[ωB97M-V//ωB97X-D3(BJ)] gaseous Cu(NH2)(acac), name: (acetylacetonato)(amido)copper (remark: spin-contaminated): N 2p character of the orbital vacated on vertical ionization = 87 %, Cu 3d character of the orbital vacated on vertical ionization = 9 %, RMS radius of the vertically ionized orbital = 1.3 Å
[ωB97M-V//ωB97X-D3(BJ)] gaseous MoF5(hmds), name: (bis(trimethylsilyl)amido)pentafluoromolybdenum: N 2p character of the orbital vacated on vertical ionization = 41 %, C 2p character of the orbital vacated on vertical ionization = 28 %, F 2p character of the orbital vacated on vertical ionization = 11 %, Mo 4d character of the orbital vacated on vertical ionization = 10 %, RMS radius of the vertically ionized orbital = 2.3 Å